| compound | space group | theory | real part of the dielectric function at 633 nm | ε$_2$ at 633 nm |
|---|---|---|---|---|
| Ca2Pt3AuSn4 | P-4m2 | DFT-r2SCAN | -8.9 | 15 |
| Pd2Pt9In | P4/mmm | DFT-r2SCAN | -22 | 22 |
| tetragonal Sc$_2$MgPd$_4$Al | P4/mmm | DFT-r2SCAN | -3.2 | 6.4 |
| monoclinic Sc$_6$C$_2$O$_2$N | C2/m | DFT-r2SCAN | 5.7 | 6.6 |
| TiNbMoPd | P4mm | DFT-r2SCAN | 7.5 | 34 |
| orthorhombic YPdSn$_3$ | Cmmm | DFT-r2SCAN | 0.81 | 25 |
| triclinic RhIrBi$_6$ | P-1 | r2SCAN+rVV10 | -1.6 | 32 |
| cubic MnCoCuGa | F-43m | DFT-r2SCAN | -3.9 | 13 |
| monoclinic CaY$_2$Pd$_4$Ga$_2$ | C2/m | DFT-r2SCAN | -7.3 | 10 |
| LaIrZn | Pnma | DFT-r2SCAN | 4.0 | 25 |
| tetragonal La$_2$ZrPt$_4$Ge$_3$ | P-4m2 | DFT-r2SCAN | 3.1 | 13 |
| orthorhombic CaSc$_4$S$_6$ | Cmcm | DFT-r2SCAN | 3.1 | 1.1 |
| hexagonal Ba$_2$PdAl$_3$ | P6$_3$/mmc | DFT-r2SCAN | 2.0 | 15 |
| VRh5Zn4 | P4/mmm | DFT-r2SCAN | -1.6 | 21 |
| trigonal IrTeSe | P3m1 | r2SCAN+rVV10 | 1.6 | 8.6 |
| tetragonal SrPdCuSb$_2$ | I-4m2 | DFT-r2SCAN | -0.62 | 13 |